Calculated properties

Formula, Space group, System, Method, Remark, Result
adlayer of dmap on Al/Ni-terminated NiAl(110), -, "0.94 nm² cell, dmap: 1-dimethylamino-2-propoxide", rev-vdW-DF2, not checked against measurements, "ΔEf per adsorbate at θ = 1.1 nm⁻² (ref. CH₄(g), H₂O(g), NH₃(g), H₂(g)) 2.96 eV; ΔEf per adsorbate at θ = 2.1 nm⁻² (ref. CH₄(g), H₂O(g), NH₃(g), H₂(g)) 3.29 eV; ΔEf per adsorbate at θ = 3.2 nm⁻² (ref. CH₄(g), H₂O(g), NH₃(g), H₂(g)) 3.48 eV; ΔEf per adsorbate at θ = 4.3 nm⁻² (ref. CH₄(g), H₂O(g), NH₃(g), H₂(g)) 3.66 eV"
gaseous Co(EtCp)H, -, name: (ethylcyclopentadienyl)hydridocobalt, ωB97X-D3(BJ), -, shortest center-to-ligand Co-C distance 2.184 Å; longest Co–C distance from the central atom to a ligand 2.298 Å; Co–H interatomic distance (central atom to ligand) 1.577 Å; EtCp-Co-H angle 147 degrees
a regular O atom near the interface of amorphous HfO2 on amorphous InGaZnO4, -, "0.0 Å into the amorphous HfO2 from interface 1, total charge +1, reaction: O-H → H on another O, sought towards the channel's middle", DFT-r2SCAN, one path at one site in one model; may include a change elsewhere in the stack; not checked against measurements, forward energy barrier 0.32 eV; backward barrier 0.28 eV; reaction energy ΔEr (EFS − EIS) 0.04 eV
WN, Pm-3m, F trapped at a vacancy of W, r2SCAN+rVV10 on rescaled r2SCAN geometries, "not checked against measurements; the lowest interstitial has a host atom off its site, which may take a high barrier to reach; in the undisturbed crystal it would dissolve less, bind to vacancies much more strongly and perhaps move faster", base-10 logarithm of the number of vacancies per host atom needed to bind half of the fluorine atoms at 100 °C -46.0; base-10 logarithm of the number of vacancies per host atom needed to bind half of the fluorine atoms at 400 °C -25.8; base-10 logarithm of the number of vacancies per host atom needed to bind half of the fluorine atoms at 800 °C -16.4
SiMe3(NMe2) adsorbed on amorphous HfO2 with 6.7 OH per nm², -, "coverage 0.84 per nm², intact", RPBE-D3//r2SCAN+rVV10, "not checked against measurements; one small patch, and a learned potential made the glass", adsorption energy (negative if bound) -1.08 eV
amorphous In₂O₃, -, "O atom (bonded to 4 In at 2.10 to 2.23 Å) (the lower in coupling of 2 such), defect-free, melt-quenched sample 2", DFT-r2SCAN, such values missed their lab check; a learned potential made the glass, ¹⁷O quadrupole coupling constant (C_Q) -2.92 MHz; quadrupolar asymmetry 0.62
surface reaction CH₂CHCCH₂O* + O* ⟶ CHCHCCH₂O* + OH* on the Ru(101̄1) slab, -, -, r2SCAN+rVV10//rev-vdW-DF2, the same calculation in rev-vdW-DF2 missed its lab check, activation energy relative to the separately adsorbed reactants 1.31 eV
wurtzite GaN, P63mc, "Mg on Ga's site, charge 0, spin 1/2, about C1 symmetry, nucleus: Ga with 4 N at 1.91 to 1.96 Å, 1.91 Å from the atom with the most spin, mean of 2 alike, the lower in isotropic coupling's size of 2 such", DFT-HSE06, may not be the lowest state of this charge; the cell is far too small for this state, ⁶⁹Ga quadrupole coupling constant -11.5 MHz; η_EFG 0.18; local spin population from Voronoi analysis -0.002 electrons; site-projected net spin of s character (PAW sphere) -0.002 electrons; p-projected spin magnetization within the atom's PAW sphere -0.002 electrons; d-orbital spin population in the atom's PAW sphere 0.003 electrons
amorphous Ga₂O₃, -, "Ga atom (bonded to 5 O at 1.88 to 2.17 Å), defect-free, melt-quenched sample 3", r2SCAN with semicore states, such values missed their lab check; a learned potential made the glass, C_Q (e²qQ/h) of ⁷¹Ga 15.4 MHz
an antiparallel bilayer of SnS2 on H-MoTe2 in AbA BaC stacking, -, "sites lettered from the bottom, anions in capitals, strained to a common lattice", optB86b-vdW, "not checked against measurements; rough, as the gap is nearly or fully closed; sensitive to the choice of valence shells", interlayer spacing d (between the facing atomic planes) 3.133 Å
wet-chemical scission of the organosilicate low-k model compound SiF₃–CH₃ at its Si–C bond by F⁻ plus NH₄⁺ in aqueous medium, -, "microsolvated by 3 additional H2O, c(preassociated etchant) = 1 mol/L, associative path", PBE0-D3(BJ)/SMD//B3LYP-D4, this method missed its lab check, "effective activation Gibbs energy at 25 °C (maximum rise above the lowest preceding minimum, reactants included) 125.6 kJ mol⁻¹; log10(k_Eyring/s⁻¹) per bond at 25 °C with 1 mol/L pre-associated etchant -9.2"
gaseous SbEt3, -, name: triethylantimony, binary-encounter-Bethe (BEB) theory on Hartree-Fock orbitals with an ωB97M-V threshold, not checked against measurements, ionization rate constant Kiz for Maxwellian electrons at Te = 2 eV 9e-16 m³/s; ionization rate constant Kiz for Maxwellian electrons at Te = 3 eV 5.8e-15 m³/s; ionization rate constant Kiz for Maxwellian electrons at Te = 5 eV 3.3e-14 m³/s; ionization rate constant Kiz for Maxwellian electrons at Te = 10 eV 1.6e-13 m³/s
amorphous InGaZnO4 of low density (4.75 g/cm³), -, "O atom (bonded to 1 In, 1 Ga and 1 Zn; 3.92 Å from the defect) at interstitial H (charge +1; as a hydroxyl; nearest metals Zn at 2.5 Å, In at 2.6 Å, Zn at 2.6 Å, In at 2.8 Å and In at 3.0 Å)", LAK on r2SCAN geometries, such values missed their lab check; a learned potential made the glass, ¹⁷O quadrupole coupling constant (C_Q) 3.60 MHz
"Al adatom on bcc Mo(110), one per surface cell", -, slab supercell with a 112 Å² surface area per side, r2SCAN + Boltzmann transport, this method missed its lab check, "drift-momentum loss fraction 1 − p on electron scattering (specular = 0) 0.370; dρ/d(1/t) per surface in the thick-film limit, averaged over transport directions 3.90 μΩ cm nm; Δρ·d per surface, thick-film limit, I ∥ [001] 4.68 μΩ cm nm; Δρ·d per surface, thick-film limit, I ∥ [11̄0] 3.12 μΩ cm nm; per-defect diffuse scattering cross section 29.7 Å²; defect-induced increase in the resistivity-thickness product, scaled to a defect density of 1 nm⁻² 3.13 μΩ cm nm"
gas-phase reaction TaO(NH2)3 → TaO(NH2)2 + NH2, -, -, r2SCAN-D4//PBE0-D3(BJ), not checked against measurements; a structure keeps a stray imaginary mode, reaction enthalpy for bond cleavage at 298 K 412.6 kJ mol⁻¹
reaction Ni(acac)* + H* → Ni* + Hacac* on Si-terminated NiSi2(111), -, "Hacac: acetylacetone (enol), acac: acetylacetonate", optB88-vdW//rev-vdW-DF2, "the same calculation in rev-vdW-DF2 missed its lab check; the barrier may be far too high, as the path may not begin at the reactant's lowest pose; only an estimate, as no saddle converged", activation energy relative to the separately adsorbed reactants 1.67 eV